{"compound": "α-gallia", "system": "-1.2% uniaxial strain along [0001]", "method": "DFT (PBE)", "average Poisson strain [%]": 0.271}